ordered Ta$_{0.5}$Nb$_{0.5}$WSe$_{0.5}$S$_{3.5}$ [Pm, monoclinic] / PBE+D3(BJ) / N(E) within ~0.4 eV of E$_{F}$: 0.356 states/eV per atom / formation energy referenced to the Pmm2 phases of TaNbW$_{2}$Se$_{8}$ and TaNbW$_{2}$S$_{8}$: -3.142 meV atom⁻¹
(001) AgReO$_{4}$ surface [I4$_{1}$/a, tetragonal], d$_{slab}$ = 8.7 Å / DFT-r2SCAN / surface energy σ: 0.29 J/m2
(10$\bar{1}$0) wurtzite ZnS surface, d$_{slab}$ = 13.1 Å / DFT-PBEsol / ionization energy: 5.97 eV; vs expt.: ZnS (phase not stated): ionisation energy 7.5 eV (photothreshold)
ordered PtS$_{0.5}$SeTe$_{0.5}$ [P3m1, trigonal], neutral point defect V$_{Pt}$ (next to 3 S and 3 Te), 24-atom supercell, referenced to the pure elements / r2SCAN+D3(BJ) / ΔE$_{f}$: 3.01 eV